DFT results

| Compound | Symmetry | System | Method | Calculated VBM–CBM gap [eV] |
|---|---|---|---|---|
| ordered SrCd0.5Zn0.5OSe | P3m1 | in the Sr2CdZnO2S2 lattice | HSE | 2.8 |
| Cs2NaVI6 | P-3m1 | +1.5% shear deformation between [1-100] and [0001] | LDA | 0.0 |